First-principles data

Calculations on Ir substituting for Ag in Ag2CO3 (P21/m) (12.5% Ir) with r2SCAN yield a lattice constant a of 3.158 Å, a lattice constant b of 9.690 Å, a lattice constant c of 5.030 Å, a mean distance from the doped site to its 3 nearest neighbours of 2.205 Å and a change in volume per atom of 1.768 %.